Simulation summary

Formula  Space group  Case  Method  Remark  Result
Zr3Ge3N8  Imm2  -1% uniaxial strain along [001]  DFT-PBE  -  distance from zirconium to the furthest atom in its first coordination sphere 2.271 angstrom; average Poisson strain 0.276 %
ZrTaNbN3  Amm2  -  DFT-PBEsol  -  distance from zirconium to the furthest atom in its first coordination sphere 2.290 angstrom
ZrTi2N3  Immm, orthorhombic  +1% (010) biaxial strain  DFT-PBE  -  distance from zirconium to the furthest atom in its first coordination sphere 2.259 angstrom; strain component in the direction normal to (010) -0.433 %
ZrGeO4  Cmmm, orthorhombic  under 4.5 GPa  DFT-PBEsol  -  distance from zirconium to the furthest atom in its first coordination sphere 2.095 angstrom; volume change -1.965 %
ZrTiGe2Si2  P2, monoclinic  +1% (001) biaxial strain  DFT-r2SCAN  -  distance from zirconium to the furthest atom in its first coordination sphere 3.388 angstrom; strain component in the direction normal to (001) -0.378 %
Zr2CrSi6  C222, orthorhombic  -2.4% (100) biaxial strain  DFT-PBE  -  distance from zirconium to the furthest atom in its first coordination sphere 3.260 angstrom; strain component in the direction normal to (100) 1.273 %
CaZrSi2  Amm2, orthorhombic  +2% (001) biaxial strain  DFT-PBEsol  -  distance from zirconium to the furthest atom in its first coordination sphere 2.999 angstrom; strain component in the direction normal to (001) -0.952 %
ZrGe2  Cmcm, orthorhombic  under uniaxial strain of +1.2% in the [100] direction  DFT-PBEsol  -  distance from zirconium to the furthest atom in its first coordination sphere 3.105 angstrom; average Poisson strain -0.345 %
HfZrO4  Pc, monoclinic  -1.6% (001) biaxial strain  DFT-r2SCAN  -  distance from zirconium to the furthest atom in its first coordination sphere 2.235 angstrom; strain component in the direction normal to (001) 1.087 %
Hf2ZrTiO8  P-4m2, tetragonal  +2.4% (001) biaxial strain  DFT (LDA)  doubtful  distance from zirconium to the furthest atom in its first coordination sphere 2.131 angstrom
HfZr2TiSi4  Pm, monoclinic  -3% (001) biaxial strain  DFT-r2SCAN  -  distance from zirconium to the furthest atom in its first coordination sphere 2.929 angstrom; strain component in the direction normal to (001) 1.621 %
Co4HfZrSi4  Cmmm  at 5 GPa  DFT-PBE  -  distance from zirconium to the furthest atom in its first coordination sphere 3.031 angstrom; volume change -2.477 %
HfZr2N3  P21/m, monoclinic  under uniaxial strain of +1.5% in the [100] direction  DFT-PBE  -  distance from zirconium to the furthest atom in its first coordination sphere 2.339 angstrom; average Poisson strain -0.389 %
ZrW2Mo  P2/m, monoclinic  under 20 GPa  DFT-PBE  -  distance from zirconium to the furthest atom in its first coordination sphere 2.760 angstrom; volume change -7.539 %
ZrTi3Si3Ge  Pm, monoclinic  -2.4% (001) biaxial strain  DFT-r2SCAN  -  distance from zirconium to the furthest atom in its first coordination sphere 2.949 angstrom; strain component in the direction normal to (001) 2.221 %
HfZrTi2Mo2N6  Pm  +1% biaxial strain in the (001) plane  DFT-r2SCAN  -  distance from zirconium to the furthest atom in its first coordination sphere 2.260 angstrom; strain component in the direction normal to (001) -0.855 %
BaZrNi8Sn2  Cmmm, orthorhombic  under uniaxial strain of -2.25% in the [100] direction  DFT-PBE  -  distance from zirconium to the furthest atom in its first coordination sphere 3.296 angstrom; average Poisson strain 0.755 %
Hf2Zr5CN6  Cm, monoclinic  +1.2% (001) biaxial strain  DFT-PBEsol  -  distance from zirconium to the furthest atom in its first coordination sphere 2.351 angstrom; strain component in the direction normal to (001) -0.839 %
Zr2WMoN4  Cm, monoclinic  +0.5% (001) biaxial strain  DFT-r2SCAN  -  distance from zirconium to the furthest atom in its first coordination sphere 2.335 angstrom; strain component in the direction normal to (001) -0.314 %
Zr5CN4  C2/m  +2% biaxial strain in the (001) plane  DFT-PBEsol  -  distance from zirconium to the furthest atom in its first coordination sphere 2.356 angstrom; strain component in the direction normal to (001) -1.109 %
Sr2HfZrO6  P21/c, monoclinic  +1.6% (001) biaxial strain  DFT-r2SCAN  -  distance from zirconium to the furthest atom in its first coordination sphere 2.131 angstrom; strain component in the direction normal to (001) -1.169 %
HfZrN2  C2/m, monoclinic  +1.6% (010) biaxial strain  DFT-PBEsol  -  distance from zirconium to the furthest atom in its first coordination sphere 2.329 angstrom; strain component in the direction normal to (010) -1.053 %
BaZrFe4P4  C2/m  +0.8% biaxial strain in the (100) plane  DFT-PBE  -  distance from zirconium to the furthest atom in its first coordination sphere 3.119 angstrom; strain component in the direction normal to (100) -1.234 %
monoclinic ZrO2  P21/c  +1.5% biaxial strain in the (001) plane  DFT-PBE  -  distance from zirconium to the furthest atom in its first coordination sphere 2.329 angstrom; strain component in the direction normal to (001) -1.323 %